WHf2MoS5Se3 (No. 6)
functional: SevenNet-l3i5 (machine-learned potential)
remark: doubtful: it includes the strain energy of another functional's geometry
formation energy: -0.96 eV per atom

Ni2GeSi (No. 26), (010) slab, 11.2 Å thick
functional: LDA
work function: 4.71 eV

potassium yttrium carbide (KYC4) (No. 12), (010) slab, 5.8 Å thick
functional: LDA
remark: doubtful: it includes the strain energy of another functional's geometry
surface energy: 0.89 J/m²

GaS, Te substituting for S in a sheet, 1 in 18
functional: LDA
remark: doubtful: it includes the strain energy of another functional's geometry
substitution energy: 1.10 eV

nickel sulfide (Ni3S2) (No. 155), (0001) slab, 7.1 Å thick
functional: SevenNet-l3i5 (machine-learned potential)
surface energy: 0.90 J/m²

calcium palladium gold silicide (Ca2Pd3AuSi4) (No. 21)
functional: PBE
formation energy: -0.69 eV per atom

tantalum niobium molybdenum selenide (TaNbMo2Se8) (No. 25)
functional: optB88-vdW
density of states within about 0.4 eV of the Fermi level: 0.382 states/eV per atom
highest zone-centre vibration of the computed cell: 321.4 cm⁻¹

Pb3Sn2SeTe4 (I4mm), (100) surface, 8.9 Å film
functional: PBE
ionization potential: 4.51 eV

ScZn2 (I41/amd)
functional: PET-OMat-S (machine-learned potential)
volume: 17.3 Å³ per atom

GeSb2Te4 (R-3m), neutral Sb vacancy, 28-atom cell
functional: r2SCAN
remark: doubtful: the average over energy may be far from the value at the Fermi level itself, and can even change the other way
density of states within about 0.4 eV of the Fermi level: 0.458 states/eV per atom

Fe, thin (001)-oriented layer, approximately 10 Å thick, with Co on the outermost Fe sites
functional: PBEsol
net magnetic moment: 2.27 μB per atom

TaSi3C4 (No. 156), neutral Ta vacancy, 32-atom supercell, elemental reference states
functional: PBEsol
formation energy: 3.41 eV

AlBAs2 (No. 24), neutral Al vacancy (site 2 of 2), 32-atom supercell, elemental reference states
functional: r2SCAN
formation energy: 2.72 eV

YInGa2Al2N6 (No. 8)
functional: optB88-vdW
mean electron effective mass: 0.20 electron masses

SnPtS4 (C2/m)
functional: LDA
mean electron effective mass: 0.92 electron masses

CsKHCl (No. 99), S-on-Cl substitution, 1/8 substitution
functional: PET-OMat-S (machine-learned potential)
substitution energy: 2.49 eV